{"compound": "B₄N₃P", "space_group": "#25", "system": "+2.4% uniaxial deformation along [010]", "method": "DFT (PBEsol)", "longest distance from N to its first shell of neighbours [Å]": 1.682, "mean transverse strain [%]": -0.393}
{"compound": "baddeleyite-type TaNO", "system": "under biaxial strain of +0.8% in the (010) plane", "method": "DFT-LDA", "longest distance from N to its first shell of neighbours [Å]": 2.143, "strain normal to the (010) plane [%]": -0.565}
{"compound": "InGa₂Al₃N₆", "space_group": "#8", "system": "-0.5% uniaxial deformation along [001]", "method": "r2SCAN meta-GGA", "longest distance from N to its first shell of neighbours [Å]": 2.153, "mean transverse strain [%]": 0.105}
{"compound": "HfZrTiN₃", "space_group": "#44", "system": "-0.75% uniaxial deformation along [100]", "method": "DFT (PBEsol)", "longest distance from N to its first shell of neighbours [Å]": 2.280, "mean transverse strain [%]": 0.201}
{"compound": "Ti2CN", "space_group": "Pmmn", "method": "r2SCAN meta-GGA", "longest distance from N to its first shell of neighbours [Å]": 2.165}
{"compound": "YSc2N3", "space_group": "C2/m", "system": "+3% biaxial strain in the (100) plane", "method": "r2SCAN meta-GGA", "longest distance from N to its first shell of neighbours [Å]": 2.450, "strain normal to the (100) plane [%]": -1.343}
{"compound": "GaAlInB₅N₈", "space_group": "#6", "system": "under biaxial strain of -0.75% in the (001) plane", "method": "DFT (PBEsol)", "longest distance from N to its first shell of neighbours [Å]": 1.896, "strain normal to the (001) plane [%]": 0.821}
{"compound": "Sc4InN5", "space_group": "Immm", "system": "+0.75% biaxial strain in the (100) plane", "method": "DFT (PBEsol)", "longest distance from N to its first shell of neighbours [Å]": 2.326, "strain normal to the (100) plane [%]": -0.363}